Q: What does r2SCAN give for HfMnFe in Imma?
A: The lightness (L*) is 82, the CIELAB a* is -3, the CIELAB b* is 2 and the chroma (C*ab) is 3.